{"compound": "O-precovered Ru(0001) (θ = 0.25 ML, hcp hollows, 2×2 structure)", "system": "reaction Ru(EtCp)2 → C14H17Ru* + H* (by C-H scission, on the surface's metal atoms; Ru(EtCp)2 = bis(ethylcyclopentadienyl)ruthenium) at a full inhibitor layer of aniline (bound by aniline → C6H6N* + ½ H2; 4.0 per nm²), 1.76 nm² supercell, gas pressure 10 Pa", "method": "transition-state theory on rev-vdW-DF2//r2SCAN+rVV10", "remark": "not checked against measurements; with estimated vibrations", "Arrhenius E_a of the reaction from the adsorbed state at 250 °C [eV]": 1.97, "log10 k_fwd (k_fwd in s⁻¹, adsorbed reactant) at 250 °C": -4.9, "log10 of the rate constant of the reverse reaction in s⁻¹ at 250 °C": 7.9, "decadic logarithm of the reaction probability per incident molecule at 250 °C": -18.5}
{"compound": "clean (111) facet of Cu", "system": "reaction AlEt3 → AlEt2* + Et* (AlEt3 = triethylaluminium) at a full inhibitor layer of aniline (bound by aniline → C6H6N* + ½ H2; 5.4 per nm²), 1.48 nm² supercell, gas pressure 10 Pa", "method": "transition-state theory on r2SCAN+rVV10", "remark": "not checked against measurements; a structure isn't fully relaxed; a surface atom is drawn up, over an unknown barrier; an inhibitor lifts off the surface, over an unknown barrier; from a constrained structure, not a true saddle; includes a rearrangement of the surface; the final products' energy is unknown; the inhibitors move aside, over an unknown barrier; with estimated vibrations", "log10(r_net / s⁻¹) per site at 150 °C, competing reactions neglected": -48.9, "log10(r_net / s⁻¹) per site at 250 °C, competing reactions neglected": -39.9, "log10(r_net / s⁻¹) per site at 350 °C, competing reactions neglected": -33.8}
{"compound": "H/Ge(100)-(2×1) at one H per dimer atom", "system": "reaction Ge-H* + HfCl4 → Ge-HfCl3* + HCl, in-plane cell area 1.28 nm²", "method": "r2SCAN+rVV10", "final-state (FS) bond length of the new Hf–Ge bond [Å]": 2.65}
{"compound": "amorphous Ta2O5 with 4.7 OH per nm², carrying the product of O-H* + Ru(EtCp)(NC4H4) → O-Ru(EtCp)* + pyrrole", "system": "H2 adsorbed, 1.27 nm² cell", "method": "transition-state theory on HSE06-D3(BJ)//r2SCAN+rVV10", "remark": "not checked against measurements; one patch of a glass that a learned potential made; the slab has a lower form", "E_a(molecular desorption, 250 °C) in the Arrhenius rate law [eV]": 0.28, "log10 of the rate coefficient for molecular desorption in s⁻¹ at 150 °C": 12.1, "log10 of the rate coefficient for molecular desorption in s⁻¹ at 250 °C": 12.7}
{"compound": "amorphous SiO₂ with 4.1 OH/nm²", "system": "reaction O-[C3H9Si]* + Mn(iPr-amd)2 → O-Mn(iPr-amd)* + [C3H9Si]iPr-amd (Mn(iPr-amd)2 = bis(N,N'-diisopropylacetamidinato)manganese) at a full inhibitor layer of (dimethylamino)trimethylsilane (bound by SiMe3(NMe2) + H* → SiC3H9* + C2H7N; 2.8 per nm²), less one molecule per cell,, 1.45 nm² supercell, gas pressure 10 Pa", "method": "transition-state theory on r2SCAN+rVV10", "remark": "not checked against measurements; a higher saddle may lie on the way; an unconfirmed saddle; crowded by its periodic images; one patch of a glass that a learned potential made; the slab has a lower form; with estimated vibrations", "log10 of the prefactor of the reaction from the adsorbed state in s⁻¹ at 250 °C": 10.3, "log10 k_fwd (k_fwd in s⁻¹, adsorbed reactant) at 250 °C": -18.1}
{"compound": "amorphous RuO₂ film on Ru(0001) bearing 3.8 OH/nm² (model of the native oxide on Ru)", "system": "reaction O-H* + Mo(NtBu)2(NMe2)2 → O-Mo(NtBu)(NHtBu)(NMe2)2* (Mo(NtBu)2(NMe2)2 = bis(tert-butylimido)bis(dimethylamido)molybdenum), in-plane cell area 1.57 nm²", "method": "optB88-vdW//r2SCAN+rVV10", "remark": "not checked against measurements; its electronic state is in doubt; one patch of a glass that a learned potential made", "adsorbed-product state energy with respect to the isolated reactants [eV]": -2.66}
{"compound": "amorphous HfO₂ with 6.7 OH/nm²", "system": "reaction Hf(NMe2)4 → HfC8H24N4(H)* (in which the surface's O-H bond parts, with what it took from the surface in brackets; Hf(NMe2)4 = tetrakis(dimethylamido)hafnium) at a full inhibitor layer of HCOOH (bound by HCOOH + OH* → CHO2* + H2O; 6.7 per nm²), less one molecule per cell,, 1.19 nm² supercell, gas pressure 10 Pa", "method": "transition-state theory on rev-vdW-DF2//r2SCAN+rVV10", "remark": "not checked against measurements; an unconfirmed saddle; one patch of a glass that a learned potential made; the product can fall back, so it assumes a further step that takes 1 s; with estimated vibrations", "log10(r_net / s⁻¹) per site at 150 °C, competing reactions neglected": -12.7, "log10(r_net / s⁻¹) per site at 250 °C, competing reactions neglected": -14.3, "log10(r_net / s⁻¹) per site at 350 °C, competing reactions neglected": -15.3}
{"compound": "bare TiN(100)", "system": "bis(ethylcyclopentadienyl)ruthenium adsorbed on a full inhibitor layer of diethyl disulfide (bound by Et2S2 → 2 C2H5S*; 2.8 per nm²), 1.78 nm² cell", "method": "transition-state theory on r2SCAN+rVV10", "remark": "not checked against measurements; its electronic state is in doubt; with estimated vibrations", "E_a(molecular desorption, 250 °C) in the Arrhenius rate law [eV]": 0.54, "log10 of the desorption prefactor of the molecularly adsorbed species in s⁻¹ at 250 °C": 18.2, "log10 of the rate coefficient for molecular desorption in s⁻¹ at 150 °C": 11.7, "log10 of the rate coefficient for molecular desorption in s⁻¹ at 250 °C": 13.0}
{"compound": "Si₀.₅Ge₀.₅(100) with Si–Ge dimers each carrying OH on the Si and H on the Ge, the OH alternating sides along the row", "system": "HfCl4 adsorbed, 1.22 nm² supercell, gas pressure 10 Pa", "method": "transition-state theory on rev-vdW-DF2//r2SCAN+rVV10", "remark": "not checked against measurements; one random arrangement of the alloy", "log10 of the equilibrium fractional coverage by the intact molecule at 250 °C, ignoring reactions": -4.0}
{"compound": "clean (0001) facet of Co", "system": "bis(2,4-dimethylpentadienyl)ruthenium adsorbed, in-plane cell area 1.47 nm²", "method": "optB88-vdW//r2SCAN+rVV10", "remark": "not checked against measurements; a lower, reacted state exists", "molecular adsorption energy (negative if bound) [eV]": -1.06}
{"compound": "clean (110) facet of W", "system": "reaction [C4H9S]* + MoCl5 → Cl* + [C4H9S]MoCl4 at a full inhibitor layer of butanethiol (bound by BuSH → C4H9S* + ½ H2; 6.1 per nm²), in-plane cell area 1.48 nm²", "method": "optB88-vdW//r2SCAN+rVV10", "remark": "not checked against measurements; the top may be a constrained point on the way into the layer", "E_TS relative to the separated reactants [eV]": 1.98}
{"compound": "(0001) surface of wurtzite CoO bearing 5.7 bridging OH groups per square nanometre, representing cobalt native oxide", "system": "reaction O-H* + Hf(NMe2)4 → O-Hf(NMe2)3* + HNMe2 (Hf(NMe2)4 = tetrakis(dimethylamido)hafnium) at a full inhibitor layer of 3-hexyne (bound by hexyne + H* → C6H11*; 2.8 per nm²), 1.40 nm² supercell, gas pressure 10 Pa", "method": "transition-state theory on rev-vdW-DF2//r2SCAN+rVV10", "remark": "not checked against measurements; from a constrained structure, not a true saddle; this method nearly closes the oxide's gap; with estimated vibrations", "log10 k_fwd (k_fwd in s⁻¹, adsorbed reactant) at 250 °C": -29.5}
{"compound": "amorphous MoO3 with 4.1 OH per nm² (a model of molybdenum's native oxide), carrying the product of Ru(cymene)(chd) → Ru(cymene)* + chd", "system": "reaction Ru(cymene)* + H2 → Ru(H2)* + cymene, 1.46 nm² supercell, gas pressure 10 Pa", "method": "transition-state theory on HSE06-D3(BJ)//r2SCAN+rVV10", "remark": "not checked against measurements; a lower path may exist; a structure isn't fully relaxed; from a constrained structure, not a true saddle; includes a rearrangement of the surface; its electronic state is in doubt; one patch of a glass that a learned potential made; the precursor's own reaction is doubtful; with estimated vibrations", "log10(r_net / s⁻¹) per site at 150 °C, competing reactions neglected": -4.9, "log10(r_net / s⁻¹) per site at 250 °C, competing reactions neglected": -3.2, "log10(r_net / s⁻¹) per site at 350 °C, competing reactions neglected": -2.0, "log10(r_net / s⁻¹) per site at 450 °C, competing reactions neglected": -1.2}
{"compound": "clean Ru(0001) vs. amorphous SiO₂ with 4.1 OH/nm²", "system": "initial uptake of Co(CO)3(NO) with no inhibitor, precursor supplied at 10 Pa", "method": "transition-state theory on optB88-vdW//r2SCAN+rVV10 (no better than guessing on published processes)", "remark": "r2SCAN+rVV10 missed its lab check on sticking probabilities; first steps on ideal surfaces, not a film's selectivity; one patch of a glass that a learned potential made; the slab has a lower form; this approach missed its lab check on selectivity; uptake on Ru(0001) may be too high", "base-10 logarithm of the uptake rate on Ru(0001) relative to SiO₂ at 150 °C": 10.9, "base-10 logarithm of the uptake rate on Ru(0001) relative to SiO₂ at 250 °C": 9.5, "base-10 logarithm of the uptake rate on Ru(0001) relative to SiO₂ at 350 °C": 8.5}
{"compound": "clean (110) facet of Mo", "system": "reaction [C6H13S]* + MoCl5 → Cl* + [C6H13S]MoCl4* at a full inhibitor layer of hexanethiol (bound by HexSH → C6H13S* + ½ H2; 5.9 per nm²), 1.54 nm² supercell, gas pressure 10 Pa", "method": "transition-state theory on rev-vdW-DF2//r2SCAN+rVV10", "remark": "not checked against measurements; each molecule is taken to wait as the bound ion; from a constrained structure, not a true saddle; the top may be a constrained point on the way into the layer; with estimated vibrations", "log10 of the rate constant of the reverse reaction in s⁻¹ at 400 °C": -6.0}
{"compound": "distorted bare cubic TaN(100) surface", "system": "reaction Hf(NMe2)4 → Hf(NMe2)3* + NMe2* (Hf(NMe2)4 = tetrakis(dimethylamido)hafnium) at a full inhibitor layer of aniline (bound by aniline → C6H6N* + ½ H2; 3.9 per nm²), 1.54 nm² supercell, gas pressure 10 Pa", "method": "transition-state theory on rev-vdW-DF2//r2SCAN+rVV10", "remark": "not checked against measurements; a structure isn't fully relaxed; from a constrained structure, not a true saddle; its electronic state is in doubt; the ideal slab's distortion is peculiar to this cell; with estimated vibrations", "log10 k_fwd (k_fwd in s⁻¹, adsorbed reactant) at 250 °C": -33.7}
{"compound": "bare WC(0001), ending in W", "system": "reaction MoF6 → MoF4* + F* + F* (in which further bonds part too), 0.88 nm² cell, gas at 10 Pa", "method": "transition-state theory on rev-vdW-DF2//r2SCAN+rVV10", "remark": "this method missed its lab check on sticking probabilities; a higher saddle may lie on the way; an upper limit; no saddle was found; other bonds change too", "decadic logarithm of the reaction probability per incident molecule at 250 °C": 0.0}
{"compound": "hydroxylated monoclinic ZrO2(-111), with 4.5 bridging OH per nm²", "system": "reaction O-H* + Ru(C6H6)(chd) → O-Ru(C6H6)(chd·H)* (Ru(C6H6)(chd) = (benzene)(1,3-cyclohexadiene)ruthenium), 1.33 nm² cell", "method": "r2SCAN+rVV10", "remark": "not checked against measurements", "adsorbed-product state energy with respect to the isolated reactants [eV]": -0.06}
{"compound": "clean (110) facet of Ta", "system": "HfCl4 adsorbed on a full inhibitor layer of aniline (bound by aniline → C6H6N* + ½ H2; 2.4 per nm²), less one molecule per cell,, in-plane cell area 1.23 nm²", "method": "r2SCAN+rVV10", "minimum interatomic distance between Cl of the adsorbed molecule and Ta of the substrate surface [Å]": 2.54, "minimum interatomic distance between Hf of the adsorbed molecule and Ta of the substrate surface [Å]": 2.75, "height of the precursor's Hf relative to the undisturbed layer's topmost non-H atom [Å]": 0.0, "net QTAIM (Bader) charge of the adsorbed species [e]": -1.22}
{"compound": "Si(100)-(2×1) with one Si–NH₂ and one Si–H per dimer and all Si–NH₂ sites along the same edge of the row", "system": "HfCl4 adsorbed on a full inhibitor layer of butanethiol (bound by BuSH + NH2* → C4H9S* + NH3; 3.4 per nm²), in-plane cell area 1.18 nm²", "method": "r2SCAN+rVV10", "shortest distance from the molecule's Hf to an inhibitor's S [Å]": 2.80, "height of the precursor's Hf relative to the undisturbed layer's topmost non-H atom [Å]": -1.3}
{"compound": "bare C54-TiSi2(001)", "system": "reaction Hf(MeCp)2Me2 → Hf(MeCp)2Me* + Me* (Hf(MeCp)2Me2 = dimethylbis(methylcyclopentadienyl)hafnium), 1.57 nm² cell", "method": "rev-vdW-DF2//r2SCAN+rVV10", "remark": "r2SCAN+rVV10 missed its lab check on barriers; its electronic state is in doubt; the saddle may be that of another motion; the slab has a lower form", "E_TS relative to the separated reactants [eV]": -1.17}
{"compound": "bare cubic TaN(100), distorted versus amorphous SiO2 with 4.1 OH per nm²", "system": "initial uptake of tetraisopropoxohafnium with no inhibitor, precursor supplied at 10 Pa", "method": "transition-state theory on rev-vdW-DF2//r2SCAN+rVV10 (no better than guessing on published processes)", "remark": "this method missed its lab check on sticking probabilities; first steps on ideal surfaces, not a film's selectivity; one patch of a glass that a learned potential made; the slab has a lower form; this approach missed its lab check on selectivity; uptake on TaN(100) may be too high", "log10 of the uptake rate on TaN(100) over that on SiO₂ at 150 °C": 0.0, "log10 of the uptake rate on TaN(100) over that on SiO₂ at 250 °C": 0.0, "log10 of the uptake rate on TaN(100) over that on SiO₂ at 350 °C": 0.2}
{"compound": "β-Si3N4(0001) with 6.0 OH and 6.0 NH per nm², carrying the product of O-H* + Ru(PhEt)(Et-chd) → O-Ru(PhEt)(Et-chd·H)*", "system": "reaction Ru(PhEt)(Et-chd·H)* + H2 → RuH(PhEt)(Et-chd·H)* + H* (with that H on an atom that held the fragment), in-plane cell area 1.50 nm²", "method": "optB88-vdW//r2SCAN+rVV10", "remark": "not checked against measurements; a product has no bond to the surface, and might desorb; other bonds change too; the slab has a lower form", "adsorbed-product state energy with respect to the isolated reactants [eV]": -0.64}
{"compound": "clean (111) facet of Rh", "system": "reaction MoO2Cl2 → MoO2Cl* + Cl* at a full inhibitor layer of (dimethylamino)trimethylsilane (bound by SiMe3(NMe2) → SiC5H14N* + ½ H2; 2.0 per nm²), 0.99 nm² supercell, gas pressure 10 Pa", "method": "transition-state theory on optB88-vdW//r2SCAN+rVV10", "remark": "not checked against measurements; its electronic state is in doubt; r2SCAN+rVV10's magnetism here may be an artefact; the product can fall back, so it assumes a further step that takes 1 s; with estimated vibrations", "log10(r_net / s⁻¹) per site at 250 °C, competing reactions neglected": 3.4, "log10(r_net / s⁻¹) per site at 400 °C, competing reactions neglected": 2.9, "log10(r_net / s⁻¹) per site at 550 °C, competing reactions neglected": 0.1}